DFT results

lithium chromium titanate [P-4m2, No. 115] was studied in r²SCAN+U, where its E_form equals -2.79 eV/atom.
Np2F9 [P422, No. 89] was studied in r2SCAN, where its E_form equals -3.67 eV/atom.
Within r²SCAN+rVV10, W2O3Cl4 [C2/m] is found to have a ρ of 5.16 g cm⁻³, an E_hull (compound itself excluded from the hull) of 25 meV/atom, an E_coh of 5.06 eV/atom and a Fermi-level density of states of 0.21 per eV per atom.
Hg5S3 [C2, No. 5] was studied in HSE06+D3, where its magnetic moment per atom equals 0.00 Bohr magnetons per atom.
Rb2NiPdF6 [P4/mmm] was studied in r²SCAN+U, where its ρ equals 5.07 g cm⁻³ and its E_hull (compound itself excluded from the hull) equals 12 meV/atom.
Within r2SCAN, Zn2(NH2)Cl3 [C2, No. 5] is found to have a magnetic moment per atom of 0.00 Bohr magnetons per atom.
Within PBEsol against the same mixture, Cu3AsS4 [I-42m, No. 121] (compare: mixture) is found to have an energy above the competing phase assemblage at the GGA-PBEsol level of 24 meV/atom.
Within PBE, Zr2CuIn5 [I4/mmm, No. 139] is found to have a magnetic moment per atom of 0.00 Bohr magnetons per atom.
YBiTeSe2 [R3m, No. 160] was studied in r²SCAN+rVV10, where its E_form equals -1.23 eV/atom.
MgB2C2 [P-3m1, No. 164] was studied in r2SCAN, where its V/N equals 7.4 Å^3/atom.
Within r²SCAN+U, La6Ni4O13 [Amm2, No. 38] is found to have a calculated min. direct gap of 1.83 eV.
vacancy-ordered double perovskite cesium hexachlorotungstate(IV) [Fm-3m, No. 225] was studied in r²SCAN+U+rVV10, where its current spin polarization P (maximized over direction) equals 0.0 %, its maximal altermagnetic spin-splitting energy equals 0.00 eV and its average AM spin splitting equals 0.000 eV.